Calculated properties

compound & space group & case & method & density of states within about 0.2 eV of the Fermi level [states/eV per atom] \\
\hline
(010)-oriented NiNb$_{2}$As surface & P2$_{1}$/m, no. 11 & thickness t = 7.2 Å & PBEsol & 0.958 \\
Zr2PS2 & R-3m & sheet, 1 layer & BEEF-vdW & 0.391 \\